First-principles data

tetragonal Rb₂OsO₄ (I4/mmm, No. 139) was studied in r2SCAN+rVV10, where its formation enthalpy equals -1.5 eV atom⁻¹.